DFT results

[PBE] HfTaN2 (space group P-6m2) (remark: doubtful: it includes the strain energy of another functional's geometry): energy of formation = -1.35 eV/atom
[r²SCAN] TaVN (tantalum vanadium nitride) (space group No. 156): energy of formation = -0.94 eV/atom